First-principles data

Compound & Method & Remark & Reaction enthalpy at 298 K [kJ/mol] \\
\hline
gas-phase reaction BiH2(NHMe) → BiH + MeNH2 & r2SCAN-D4//PBE0-D3(BJ) & not checked against measurements; spin-orbit coupling is treated only roughly & -19.9 \\